yttrium rhodium phosphide (YRh4P3) [P4/mmm], at the lattice parameters of CaRh4P3 by r2SCAN meta-GGA => electronic DOS in a window of about ±0.2 eV centered on the Fermi energy 0.430 states/eV per atom
Heusler LiPd2Ge by MS2 => electronic DOS in a window of about ±0.2 eV centered on the Fermi energy 0.445 states/eV per atom, Fermi-surface average of vF 7.184 10⁵ m/s
AgGa2Ge5 [Fmmm] by HSE06 hybrid DFT (remark: doubtful: it relaxed to a cell whose proportions differ from the given one's by over 8%) => electronic DOS in a window of about ±0.2 eV centered on the Fermi energy 0.317 states/eV per atom
GaS [P63/mmc] by HSE06+D3(BJ) => electronic DOS in a window of about ±0.2 eV centered on the Fermi energy 0.234 states/eV per atom, Fermi-surface average of vF 10.02 10⁵ m/s
LaAg2Al2 [I4/mmm], +0.75% biaxial strain in the (110) plane by SCAN+rVV10 => electronic DOS in a window of about ±0.2 eV centered on the Fermi energy 0.582 states/eV per atom, strain energy 0.856 meV/atom, average in-plane normal stress (+ tensile, − compressive) 0.837 GPa
VMo3 intermetallic [Fm-3m] by r2SCAN meta-GGA => electronic DOS in a window of about ±0.2 eV centered on the Fermi energy 0.508 states/eV per atom, Fermi-surface average of vF 6.672 10⁵ m/s, Hill shear modulus 107.7 GPa, polycrystalline Young's modulus (Hill) 283.5 GPa, elastic stiffness constant C11 460.8 GPa, elastic stiffness constant C12 155.5 GPa
TiPdIn [P63/mmc] by optB88-vdW => electronic DOS in a window of about ±0.2 eV centered on the Fermi energy 0.795 states/eV per atom
WSn intermetallic [P6/mmm], at the lattice parameters of VSn by r2SCAN meta-GGA => electronic DOS in a window of about ±0.2 eV centered on the Fermi energy 0.469 states/eV per atom, ħω_p (directional average) 5.248 eV, Drude ħω_p (ab-plane component) 4.504 eV, bare c-axis plasma frequency ωp,c 6.486 eV, orientationally averaged ρλ figure of merit 12.02 10⁻¹⁶ Ω m², ρλ perpendicular to the c-axis 15.60 10⁻¹⁶ Ω m²